With PBEsol (partly with r2SCAN force constants) + T-matrix and Boltzmann transport, we obtain for Sb on In's site in zinc-blende InP (F-43m) (charge +1, 1 unpaired electron, no free-carrier scattering) (remark: the same calculation in r2SCAN missed its lab check on dopants that give free carriers; the defect's scattering is probably a little low; leaves out scattering by the defect's spin or reorientation; from a small supercell, whose images affect the defect strongly) a lattice thermal conductivity at room temperature for a defect concentration of 1 × 10¹⁷ cm⁻³ of 50.8 W/(m·K), a κ$_{lat}$(300 K) at a defect concentration of 1×10¹⁸ cm⁻³ of 48.0 W/(m·K), a lattice heat conductivity for 1 × 10¹⁹ defects per cubic centimeter at room temperature of 36.5 W/(m·K), a lattice thermal conductivity at room temperature for a defect concentration of 1 × 10²⁰ cm⁻³ of 20.2 W/(m·K) and a κ$_{ph}$ (T = 300 K, n$_{def}$ = 1 × 10²¹ cm⁻³) of 8.31 W/(m·K).
Calculations on Y$_\text{Ge}$ in germanium (Ge) (at the measured lattice, charge +1, atom: Ge with 3 Ge at 2.40 to 2.63 Å and 1 Y at 2.69 Å, 2.6 Å from the defect) with r²SCAN yield a ground-state Bader charge of Ge of -0.31 e and a defect-induced change in the Bader charge on germanium of -0.31 e.
With scalar-relativistic r2SCAN, we obtain for a neutral Mg atom interacting with a neutral Ni atom in vacuum (lowest unrestricted SCF solution located) a net number of unpaired electrons at 2.2 Å of 2.
Calculations on wurtzite ZnO alloyed with Li and Ga at 25% and 25% of the cation sites, respectively (0 GPa, Zn$_{24}$Li$_{12}$Ga$_{12}$O$_{48}$ quasirandom supercell, single configuration) with DFT-LDA (remark: the same calculation in r2SCAN+rVV10 missed its lab check) yield an ε$_{xx}$^∞ (x ⊥ c) of 4.27 and an ion-clamped dielectric constant parallel to c of 4.36.
With PBEsol on rescaled r2SCAN geometries, we obtain for a substrate-free layer, 3 nm thick, parallel to the (100) plane of nickel monoaluminide (NiAl) (Pm$\bar{3}$m, no. 221) (21 atomic layers thick, Al-terminated top and bottom, current in the [010] direction at 300 K) (remark: not checked against measurements) a ballistic electrical conductance per unit transverse length of 38.4 G₀/nm, a G$_{ballistic}$/A of 0.990 ×10¹⁵ S/m², a ballistic conductance per area normalized to the bulk value of 0.995 and a (σ/τ)/(σ/τ)_bulk at equal constant τ of 0.966.
With r²SCAN, we obtain for an additional indium atom in the amorphous Ta$_2$O$_5$ matrix (total charge +3, sample mean over the set of cells) (remark: not checked against measurements; a learned potential made the glass) a barrier to diffuse 10 Å from its lowest-energy site of 2.15 eV.
With ωB97M-V//ωB97X-D3(BJ), we obtain for gaseous PH2(OMe) (name: methoxyphosphine) a cation energy change on optimisation from the neutral molecule's geometry of -1.12 eV.
Calculations on P on Si's site in diamond cubic Si (Fd-3m) with DD-RSH-CAM (remark: a less sure level; may be too deep; this method missed its lab check) yield a (+1/0) CTL above the VBM of 1.05 eV and a (+1/0) CTL below the CBM of 0.04 eV. Measurements on Si (Fd-3m) find a defect level above the valence band of 1.056 eV (for P, donor). Measurements on Si (diamond, Fd-3m) find a defect level below the conduction band of 0.044 eV (for P, donor).
With ωB97M-V/C-PCM//B3LYP-D4, we obtain for In–Sb bond cleavage in InCl$_2$(H$_2$O)-SbH$_2$ (a cluster model of InSb) by HBr in aqueous solution (with 3 extra waters treated explicitly, 1 mol L⁻¹ preassembled etchant, metal first coordinates the incoming group) (remark: this method missed its lab check; the change with temperature is unreliable; the metal has fewer neighbors than in many solids, so may react far more easily than its film; the metal may hold too few waters; ωB97M-V's barriers on metals are below measured ones) a log10 of the per-bond transition state theory rate in s⁻¹ at 80 °C with 1 M preformed etchant complex of -0.8.
With RPBE on rescaled r2SCAN geometries, we obtain for a substrate-free layer, 0.74 nm thick, parallel to the (100) plane of rhodium aluminide (RhAl) (Pm$\bar{3}$m, no. 221) (5 atomic planes, top and bottom surfaces terminated by aluminum) (remark: not checked against measurements) an excess energy with respect to bulk at 0 K with metallic aluminum as the reference for surplus atoms of 0.330 eV per atom and a 0 K surface excess energy per nominal area with a metallic Al reservoir for off-stoichiometric atoms of 1.45 J/m2.
With rev-vdW-DF2//r2SCAN+rVV10, we obtain for the reaction Ca(hfac)* + F* + Hhfac(g) → Ca(hfac)2* + HF(g) at a top Ca atom (originally bonded to 7 F) on CaF$_2$ (111) surface (1.52 nm² supercell) (remark: not checked against measurements) a ligand uptake energy (negative = exothermic) of 0.01 eV.
Calculations on the reaction cyclo[CH(Si)CHCHCHCH]* → (Cp)* + Si* on Si/Ti-terminated C54-TiSi2(131) (axes a < b < c) with harmonic transition-state theory on optB88-vdW//rev-vdW-DF2 (remark: the same calculation in rev-vdW-DF2 missed its lab check on barriers; the saddle is mainly another motion than the bond's breaking) yield a log10 k$_{fwd}$ (s⁻¹) at 200 °C of 10.9, a log10 k$_{fwd}$ (s⁻¹) at 300 °C of 11.1, a log10 k$_{fwd}$ (s⁻¹) at 400 °C of 11.2 and a log10 of the reverse rate coefficient in s⁻¹ per surface site at 300 °C, for unit coverages of the reacting species of 2.1.